Calculated properties

LAK predicts that hexagonal Nb<sub>3</sub>C<sub>2</sub> (No. 194) (remark: doubtful: it includes the strain energy of another functional's geometry) has an energy of formation of -0.45 eV per atom.